Computed values

- Ba3CaS4 (space group Cmmm): GAM polycrystalline transverse sound velocity 2.594 km s⁻¹, Debye temperature ΘD from the average sound velocity 271.5 K
- Cd3Zn2SSe4 (space group #8), neutral selenium vacancy (next to 3 Cd and 1 Zn), 30-atom cell, from the pure elements: r2SCAN meta-GGA ΔEf 2.7 eV
- MnFe3Ni4 (space group P2/m), neutral Mn vacancy, 32-atom cell: r2SCAN meta-GGA electronic density of states near the Fermi level (within about 0.4 eV) 0.631 states/eV per atom, degree of spin polarisation around EF -53.69 %, net spin magnetic moment per cell 54.31 μB, maximum spin magnetic moment on a single atom 3.585 μB
- TaNi5 (space group #12): r2SCAN meta-GGA electronic density of states near the Fermi level (within about 0.2 eV) 0.782 states/eV per atom